DFT results

| formula | space group | method | energy of formation [eV/atom] |
|---|---|---|---|
| RhIn4 | P4/mmm | r2SCAN | -0.25 |